DFT results

Q: What does PBEsol on HSE06 geometries give for interstitial C adjacent to a substitutional Au atom in Si (charge -2, spin 1/2, about Cs symmetry, nucleus: Si with 1 C at 1.81 Å and 3 Si at 2.34 to 2.42 Å, 1.81 Å from the atom with the most spin) (remark: another electronic state than HSE06's; the isotropic part lacks core polarization)?
A: The ²⁹Si isotropic hf coupling (Axx + Ayy + Azz)/3 is 2.15 MHz and the anisotropic ²⁹Si hyperfine constant b (A∥ = a + 2b) is 0.04 MHz.